[LAK on r²SCAN geometries] amorphous multicomponent oxide with In, Ga and Zn cations in a mole ratio of 2:1:3, O atom (of a hydroxyl; neighbours Zn at 1.93 Å (which has 5 O), In at 2.10 Å (6 O); H at 0.973 Å; 0.97 Å from the defect) at interstitial H (charge +1; as a hydroxyl; nearest metals Zn at 2.6 Å, Ga at 2.8 Å, In at 2.8 Å, In at 2.8 Å and Ga at 2.9 Å) (remark: such values missed their lab check; a learned potential made the glass; includes a lasting rearrangement of the glass; the sign means little, as η is near 1): ¹⁷O QCC (C_Q) = -6.09 MHz, quadrupolar asymmetry parameter η_Q = 0.97
[LAK on r²SCAN geometries] amorphous ternary oxide containing indium and gallium in a mole ratio of 1 to 2, Ga atom (bonded to 5 O; 3.25 Å from the defect) at an O vacancy holding two H (charge 0; as two H on metals; the missing O was bonded to 3 Ga; nearest metals Ga at 1.9 Å, Ga at 2.3 Å, Ga at 2.7 Å, Ga at 3.0 Å and Ga at 3.3 Å) (remark: such values missed their lab check; a learned potential made the glass; includes a lasting rearrangement of the glass): C_Q(⁷¹Ga) = 11.4 MHz
[binary-encounter-Bethe (BEB) theory on G0W0 levels//ωB97X-D3(BJ)] gaseous BCl2(NC4H8), name: dichloro(pyrrolidino)borane (remark: this method missed its lab check): peak electron-impact total ionization cross section (TICS) = 21.3 Å²
[HSE06] zircon (ZrSiO₄), N(O), charge +3, spin 1, about C1 symmetry, nucleus: Zr with 8 O at 2.02 to 2.71 Å, 3.68 Å from the atom with the most spin (remark: this charge is never the stable one; a lower, rearranged state exists): quadrupole interaction constant eQV_zz/h for zirconium-91 = -50.8 MHz, electric field gradient asymmetry parameter = 0.25, integrated spin magnetization in the atom's Voronoi volume = 0.006 electrons, PAW-sphere p spin population of the atom = 0.001 electrons, d-projected spin magnetization within the atom's PAW sphere = 0.003 electrons
[PBE0-D3(BJ) on r²SCAN+rVV10 geometries] SnO₂ in the amorphous state, reaction Sn-O + HCl → Sn-Cl + H-O of one molecule with one Sn-O bond, mean of representative bonds, n = 3 (remark: the same calculation in r2SCAN+rVV10 missed its lab check on reaction energies; a learned potential made the glass; the search is unsure in glasses with a metal; many such bonds gave no path; at some sites the attacked bond doesn't fully break; at some sites it includes a lasting rearrangement of the glass): Δ_rE relative to the infinitely separated molecule and glass, negative if exoergic = 2.01 eV
[LAK on r²SCAN geometries] amorphous ternary oxide containing gallium and zinc in a mole ratio of 5 to 1, Ga atom (bonded to 4 O at 1.83 to 1.86 Å) (the lower in coupling of 2 such), defect-free, melt-quenched sample 6 (remark: such values missed their lab check; a learned potential made the glass): C_Q(⁷¹Ga) = -12.6 MHz
[HSE06] substitutional Se replacing the dangling-bond N of the Ga3 back-bonded site near the Al₂O₃–Al₀.₂₅Ga₀.₇₅N(0001) interface, distance from interface 2 1.2 Å, within Al₀.₂₅Ga₀.₇₅N, (000-1) N-face in contact with Al₂O₃ (remark: one site in one model; shallow levels aren't counted): stable charge state for E_F from E_V to E_C in Al₀.₂₅Ga₀.₇₅N = 0.00 e
[binary-encounter-Bethe (BEB) theory on Hartree-Fock orbitals with an ωB97M-V threshold] gaseous BMeCl, name: chloro(methyl)boron (remark: this method missed its lab check): peak electron-impact total ionization cross section (TICS) = 8.02 Å²
[r²SCAN+rVV10] Sn_2 cluster on W(110) with a 1/2 ML (2×1) O overlayer in threefold hollows, putative global minimum, unreacted with the surface (remark: this method missed its lab check): binding energy per atom relative to isolated adatoms (positive = bound) = 0.01 eV, energy to remove one atom from the cluster as an isolated adatom = 0.03 eV, per-atom atomisation energy of the adsorbed cluster into gas-phase atoms, leaving the clean slab = 3.60 eV
[BEEF-vdW on rescaled rev-vdW-DF2 geometries] atomic fluorine on Cu(110), 1.8 fluorine atoms per square nanometre, energetically most favourable site (remark: the same calculation in rev-vdW-DF2 missed its lab check on pure metals; has an imaginary mode, so a lower structure may lie near): E_ads of F vs. HF(g) − ½ H₂(g), negative if exothermic = -0.55 eV
[ωB97M-V/C-PCM//B3LYP-D4] Ge–N bond breaking by OH⁻(aq) in the GeF₃-NHGe(OH)₃ cluster model of an oxidized Ge nitride surface, microsolvated by 3 extra waters, 1 mol/L etchant, associative route, not the most favorable path found (remark: this method missed its lab check; rough, as a constrained structure stands in for a saddle): largest free energy barrier at 25 °C measured from the reactants or any preceding minimum = 43.0 kJ mol⁻¹
[r2SCAN] rhombohedral LaAlO₃ [R-3c], Er(La) (remark: this charge state isn't settled): QTAIM charge of the Er atom with the defect in the +2 charge state = 2.24 e
[PBEsol on HSE06 geometries] 3C-SiC [F-43m], Sc on Si's site, 3C polytype, charge 0, spin 1/2, about C3v symmetry, nucleus: C with 4 Si at 1.88 to 1.89 Å, 2.82 Å from the atom with the most spin, mean of 3 alike: isotropic ¹³C hyperfine coupling constant = 6.29 MHz, ¹³C anisotropic hyperfine parameter b (A∥ = a + 2b) = 6.23 MHz, integrated spin magnetization in the atom's Voronoi volume = 0.057 electrons
[LAK on r²SCAN geometries] arsenic-doped SnO₂ (P42/mnm) with [As_Sn] = 5.7×10²⁰ cm⁻³ (2.08% of that sublattice), without spin-orbit coupling, periodic arrangement of neutral dopant atoms, undoped bulk r2SCAN cell dimensions (remark: the same calculation in HSE06 missed its lab check): E_F − E_VBM = 2.805 eV, increase in the optical absorption threshold energy = 0.749 eV, optical effective mass of electrons m*_opt = 0.370 mₑ, unscreened plasma frequency = 1.46 eV
[r²SCAN+rVV10] SiMe3Cl adsorbed on α-cristobalite SiO2(101) with 4.9 NH2 per nm², molecular adsorption, coverage 0.61 nm⁻² (remark: the surface is metastable, as it has a lower form): d_min(Cl_ads···H_surf), nonbonded = 2.69 Å, maximum adsorption-induced Si–Cl bond length change = 0.022 Å
[PBEsol ΔSCF on r²SCAN+rVV10 geometries] AlN(10-10) with 1 ML of NH₂ on Al and 1 ML of H on N (1 ML = one per top-layer atom of that element), Al atom (in C3H10AlN2O; bonded to O and N, and to 3 N of the surface) of the adsorbed product of the step N-AlMe(OiPr)* + N2H4 → N-Al(OiPr)(NHNH2)* + CH4 (earlier: AlMe2(OiPr) monomer binds at N-H and loses Me as CH4), adsorbed at an areal density of 1.08/nm² (remark: its lab check passed, but had no case like this; its calibration, in a metal, may not carry over; the product may have lower forms): Al 2p3/2 core-level binding energy (CLBE, from the surface's pre-adsorption vacuum level, aligned to one measured peak) = 77.43 eV
[r²SCAN with half a core hole] amorphous multicomponent oxide with In, Ga and Zn cations in a mole ratio of 1:1:4, O atom (of a hydroxyl; neighbours Zn at 1.97 Å (which has 4 O), Zn at 2.08 Å (5 O), Zn at 2.21 Å (5 O); H at 0.976 Å; 0.98 Å from the defect) at interstitial H (charge +1; as a hydroxyl; nearest metals Zn at 2.4 Å, Zn at 2.5 Å, Zn at 2.5 Å, Zn at 2.7 Å and In at 3.2 Å) (remark: such values missed their lab check; a learned potential made the glass): defect-induced shift of the same atom's O K-edge onset = 1.89 eV, shift in the center of gravity of the O K-edge absorption relative to the same atom without the defect = 1.15 eV
[RPBE ΔSCF on r²SCAN+rVV10 geometries] clean C54-TiSi₂(001), surface Ti atom (bonded to 7 Si, and to O and C of the adsorbate; level with the adsorbate-free surface's top heavy atom; one of 2 alike) beside intact adsorbed dicobalt hexacarbonyl tert-butylacetylene, adsorbed at an areal density of 0.64/nm² (remark: its lab check passed, but had no case like this; the thin slab distorts; the surface is metastable, as it has a lower form; partly dissociated, with a bond stretched by over 18%; its calibration, in a metal, may not carry over): Ti 2p3/2 core-level binding energy (CLBE, Fermi-level reference, aligned to one measured peak) = 454.01 eV
[r2SCAN] trigonal tungsten carbide W₂C [P-31m], chlorine diffusing interstitially (remark: not checked against measurements; the barrier for three-dimensional diffusion is at rougher settings; reaching this path from the most stable site may cost more): 3D migration energy barrier E_m without zero-point correction = 2.21 eV, ZPE-corrected migration barrier for 3D diffusion = 2.20 eV
[LC-ωPBE-D3(BJ)/SMD//B3LYP-D4] reaction in which aqueous H₂O₂ retains its O–O bond while splitting the W–N bond of a WO₂(OH)-NHWO₂OH cluster mimicking an oxidized tungsten nitride surface, 1 M etchant, 3 more waters treated explicitly, bond from the metal to the incoming group forms first (remark: this method missed its lab check; includes the metal's uptake of water; the metal may hold too few waters; forms with a further bridge, which can be much lower, were left out): Gibbs free energy of the reactant complex relative to the separated reactants at 25 °C = -44.1 kJ mol⁻¹, Gibbs free energy of the first transition state (W-O bond formation) relative to the separated reactants at 25 °C = -40.3 kJ mol⁻¹, Gibbs free energy of the intermediate (bond intact, new non-water ligand on the metal) relative to the separated reactants at 25 °C = -48.0 kJ mol⁻¹, G(TS2) − G(separated reactants) for the W–N bond-breaking step at 25 °C = -16.6 kJ mol⁻¹, Gibbs energy ΔG of the post-reactive complex relative to the reactants at infinite separation (25 °C) = -125.4 kJ mol⁻¹
[HSE06] a Si vacancy near the interface of pseudomorphic Ge on Si(001), 0.7 Å into the Si from interface 1, at a site bonded to 2 Ge + 2 Si (remark: one site in one model): spin-only total magnetic moment of the supercell, charge state -1 = 1 μ_B, shortest Ge-Ge distance across the vacancy in charge state -1 = 2.82 Å, maximum Hirshfeld spin moment on a single atom (Si), charge state -1 = 0.21 μ_B
[PBEsol on HSE06 geometries] A-La₂O₃, Ge(La)–Oᵢ pair, charge 0, spin 1/2, about C1 symmetry, nucleus: Ge with 4 O at 1.76 to 1.78 Å, part of the defect, 3.1 Å from the atom with the most spin (remark: this charge is never the stable one; the isotropic part lacks core polarization): isotropic ⁷³Ge hyperfine constant = 8.45 MHz, uniaxial part (A∥ − A_iso)/2 of the Ge-73 hyperfine tensor = 0.16 MHz
[LC-ωPBE-D3(BJ)/SMD//B3LYP-D4 with no outer waters] aqueous conversion of [Cu(NH2OH)3]⁺ (trigonal planar, singlet, ligand bound by 3 amine N, protonated at O on N ×3) to [Cu(NH2OH)3]⁺ (T-shaped, singlet, ligand bound by 1 O on N and 2 amine N, protonated at O on N ×2 and amine N), ligand, in any protonation state: hydroxylamine (remark: not checked against measurements): ΔG⦵ at 25 °C = 7.0 kJ mol⁻¹
[HISS] N_O-H complex near the a-HfO₂/a-In₂O₃ interface, in the amorphous In₂O₃, 0.6 Å away from interface 1 (remark: one site in one model; includes a wider rearrangement of the stack; the passivant doesn't stay bonded at the defect; its depth differs with its charge; not checked against measurements): binding energy of H relative to a free H atom (positive if bound), charge state +1 before and after binding = 4.17 eV